Calculated properties

| formula | space group | case | functional | remark | result |
|---|---|---|---|---|---|
| CoNiGeSi | P21/m | (010) surface, 9.7 Å film | PBE | - | density of states within about 0.2 eV of the Fermi level 0.471 states/eV per atom |
| MoW2GeSi5 | Cm, #8 | (010) slab, 6.8 Å thin film | r2SCAN | - | density of states within about 0.2 eV of the Fermi level 0.674 states/eV per atom |
| costibite CoSbS | Pmn21, #31 | (100) slab, 7.2 Å thin film | PBEsol | - | density of states within about 0.2 eV of the Fermi level 0.745 states/eV per atom |
| gamma-MoC | P-6m2 | - | PBEsol | - | density of states within about 0.2 eV of the Fermi level 0.218 states/eV per atom; mean Fermi velocity 5.552 10⁵ m/s |
| TiWSi4 | F222 | (110) surface, 8.2 Å film | rev-vdW-DF2 | - | density of states within about 0.2 eV of the Fermi level 0.523 states/eV per atom |
| MoYSe3 | P3m1, #156 | - | PBE+D3(BJ) | - | density of states within about 0.2 eV of the Fermi level 0.486 states/eV per atom; spin polarisation near the Fermi level 0.06 %; largest spin moment on one atom 1.025 μB |
| Al4Li9 | C2/m, #12 | (001) slab, 5.2 Å thin film | PBEsol | - | density of states within about 0.2 eV of the Fermi level 0.335 states/eV per atom |
| FeB-type HfSi | - | (100) slab, 6.9 Å thin film | PW91 | - | density of states within about 0.2 eV of the Fermi level 0.488 states/eV per atom |
| B33 NiZr | - | - | PBE | - | density of states within about 0.2 eV of the Fermi level 0.721 states/eV per atom; mean Fermi velocity 3.025 10⁵ m/s |
| TiSi | Cmmm, #65 | (010) slab, 4.1 Å thin film | PBE | - | density of states within about 0.2 eV of the Fermi level 0.506 states/eV per atom |
| InTaPI | P3m1, #156 | two-dimensional structure, layer count 3 | rev-vdW-DF2 | - | density of states within about 0.2 eV of the Fermi level 0.574 states/eV per atom |
| TiTaO4 | Cmmm, #65 | (010) slab, 6.8 Å thin film | LDA | doubtful | density of states within about 0.2 eV of the Fermi level 0.446 states/eV per atom; spin polarisation near the Fermi level 43.08 % |